When K3OBr in Pm-3m, No. 221 is calculated with diffusion Monte Carlo on cohesion (with LDA's fixed nodes, against r²SCAN), the DMC correction to the cohesive energy is 0.00 eV atom⁻¹. We ran r²SCAN on the (101) surface of Mg2CoH5 in P4/nmm (no spin) and found that its γ_surf is 0.64 J/m^2. We ran HSE06 on phosphorus(V) fluoride (PF5) in P63/mmc, No. 194 and found that its calculated E_gap is 9.78 eV. We ran r²SCAN on Y2Zr8O19 in P-4m2, No. 115 and found that its clamped-ion permittivity ε_∞ computed with the r2SCAN functional is 4.94. We ran PBEsol+DMFT at 600 K with a fixed double counting on kagome Fe3Sn2 in R-3m, No. 166 and found that its minimum of the magnetic-ion character at the VBM and at the CBM (DMFT, 0 if gapless or if the gap is set by a wide band) is 0.00 % and its mean persistent Fe moment (DMFT) is 1.71 μ_B. We ran an optimally tuned hybrid with spin-orbit coupling on beta-PbO in Pbcm and found that its calculated E_gap is 2.96 eV. When it is measured, the band gap is 2.8 eV (massicot). When InGeTe3 in P-31m, No. 162 is calculated with G0W0 with spin-orbit coupling, the calculated E_gap is 0.92 eV. When YMoO3 in Pnma is calculated with r²SCAN, the ρ is 6.37 g/cc, the energy relative to competing phases is 148 meV per atom and the E_coh is 6.46 eV atom⁻¹. When TiNiSi-type MnCoSi is calculated with r²SCAN, the magnetic moment per atom is 1.32 μB/atom. When Cu5V2O10 in P-1 is calculated with r²SCAN+U, the ρ is 4.88 g/cc and the energy relative to competing phases is 12 meV per atom. Experimentally, Cu5V2O10 (stoiberite, P21/c) has a density of 4.96 g/cm³ (calculated from X-ray cell). When Ti4MoC4N in R-3m, No. 166 is calculated with r²SCAN, the magnetic moment per atom is 0.00 μB/atom. We ran G₀W₀@r²SCAN on LiSi2P3 in Cc (start: r²SCAN) and found that its minimum direct G0W0 band gap (r2SCAN starting point) is 1.73 eV and its G₀W₀/r²SCAN gap difference E_g(direct) − E_g(fundamental) is 0.06 eV.